Computed values

Within G0W0 from r2SCAN, Cs3BSe3 in R-3c is found to have a computed band gap by G0W0 of 3.90 eV.